Computed values

SevenNet-0 (machine-learned potential) run on AuMnLa2N (space group P4/mmm) finished: K0 = 67 GPa